Computed values

rock-salt TiN (Fm-3m), +3% biaxial strain in the (110) plane | GGA-PBEsol | density of states within about 0.2 eV of the Fermi level: 0.414 states/eV per atom | mean Fermi velocity: 7.076 10⁵ m/s
Br2 Co1 Rh1 S2, freestanding sheet | revPBE | density of states within about 0.2 eV of the Fermi level: 0.288 states/eV per atom
Co1 Ir1 Ni2 Si4 (Pm) | GGA-PBEsol | density of states within about 0.2 eV of the Fermi level: 0.350 states/eV per atom
N1 V1 (Fm$\bar{3}$m) | GGA-PBE | density of states within about 0.2 eV of the Fermi level: 0.801 states/eV per atom | mean Fermi velocity: 4.584 10⁵ m/s
Br2 Cu1 O2 Sr2 (I4/mmm), +2.4% biaxial strain in the (100) plane | PBE+D4 | density of states within about 0.2 eV of the Fermi level: 0.137 states/eV per atom | energy relative to the unstrained cell: 5.343 meV/atom | mean in-plane stress, positive in tension: 1.732 GPa
Ge1 Mo1 Si1 (I4mm), +3% uniaxial strain along [110] | GGA-PBE (remark: doubtful) | density of states within about 0.2 eV of the Fermi level: 0.126 states/eV per atom
ordered Al$_{0.5}$Ga$_{0.5}$ (P4/mmm), at 8 GPa | GGA-PBE (remark: doubtful) | density of states within about 0.2 eV of the Fermi level: 0.349 states/eV per atom
SrLi (Pm-3m) | GGA-PBEsol | density of states within about 0.2 eV of the Fermi level: 1.004 states/eV per atom | mean Fermi velocity: 4.988 10⁵ m/s
Co3 Ru3 Ta1 W1 (P4mm), -1.5% biaxial strain in the (001) plane | revTPSS | density of states within about 0.2 eV of the Fermi level: 0.771 states/eV per atom | energy relative to the unstrained cell: 8.218 meV/atom | mean in-plane stress, positive in tension: -7.051 GPa
ordered Ta$_{0.5}$Nb$_{0.5}$C (P$\bar{6}$m2), at 5 GPa, started as P3m1 | GGA-PBE | density of states within about 0.2 eV of the Fermi level: 0.447 states/eV per atom | mean Fermi velocity: 5.917 10⁵ m/s | enthalpy relative to the P-6m2 structure: 2.58 meV/atom
C2 Mo1 Ta1 (P4/mmm), +2% uniaxial strain along [110] | DFT-LDA | density of states within about 0.2 eV of the Fermi level: 0.475 states/eV per atom
L12 TaRh$_{3}$ | GGA-PBE | density of states within about 0.2 eV of the Fermi level: 0.571 states/eV per atom | mean Fermi velocity: 5.029 10⁵ m/s